Simulation summary

Formula	Symmetry	Theory	Result
LaPtSiN	P4/nmm	DFT-r2SCAN	principal EFG component Vzz at the N site -1.05 ×10²¹ V/m²; (Vxx − Vyy)/Vzz at the N site 0.00; magnitude of CQ(N) 0.521 MHz; highest nuclear quadrupole resonance frequency of nitrogen 0.391 MHz
Cs2NaAsCl6	Fm-3m, no. 225	r2SCAN+rVV10	principal EFG component Vzz at the Cs site 0.00 ×10²¹ V/m²; principal EFG component Vzz at the Na site 0.00 ×10²¹ V/m²; principal EFG component Vzz at the As site 0.00 ×10²¹ V/m²; principal EFG component Vzz at the Cl site 13.5 ×10²¹ V/m²; (Vxx − Vyy)/Vzz at the Cl site 0.00; magnitude of CQ(Cl) 26.8 MHz
FePdPtAu	P4mm, no. 99	DFT-r2SCAN	principal EFG component Vzz at the Fe site -0.42 ×10²¹ V/m²; (Vxx − Vyy)/Vzz at the Fe site 0.00; principal EFG component Vzz at the Pd site 0.43 ×10²¹ V/m²; (Vxx − Vyy)/Vzz at the Pd site 0.00; magnitude of CQ(Pd) 6.84 MHz; highest nuclear quadrupole resonance frequency of palladium 2.05 MHz
CaBiTi(PO4)3	R3c	DFT-r2SCAN	principal EFG component Vzz at the P site 3.05 ×10²¹ V/m²; (Vxx − Vyy)/Vzz at the P site 0.64
Ba2NiMnClF7	P2_1/m, no. 11	r2SCAN+U	principal EFG component Vzz at the Ni site 3.46 ×10²¹ V/m²; (Vxx − Vyy)/Vzz at the Ni site 0.02; magnitude of CQ(Ni) 13.6 MHz; highest nuclear quadrupole resonance frequency of nickel 6.78 MHz; principal EFG component Vzz at the Mn site 3.88 ×10²¹ V/m²; (Vxx − Vyy)/Vzz at the Mn site 0.11
Ca2PtInO6	P2_1/c, no. 14	DFT-r2SCAN	principal EFG component Vzz at the Ca site -2.72 ×10²¹ V/m²; (Vxx − Vyy)/Vzz at the Ca site 0.37; magnitude of CQ(Ca) 2.69 MHz; highest nuclear quadrupole resonance frequency of calcium 0.568 MHz; principal EFG component Vzz at the In site -2.43 ×10²¹ V/m²; (Vxx − Vyy)/Vzz at the In site 0.50
BaMgGa2Al2	P-3m1, no. 164	DFT-r2SCAN	principal EFG component Vzz at the Al site 1.29 ×10²¹ V/m²; (Vxx − Vyy)/Vzz at the Al site 0.00; magnitude of CQ(Al) 4.56 MHz; highest nuclear quadrupole resonance frequency of aluminum 1.37 MHz
Y2Pd2Pt4P	I4/mmm, no. 139	DFT-r2SCAN	principal EFG component Vzz at the Y site -2.38 ×10²¹ V/m²; (Vxx − Vyy)/Vzz at the Y site 0.00; principal EFG component Vzz at the P site 0.10 ×10²¹ V/m²; (Vxx − Vyy)/Vzz at the P site 0.00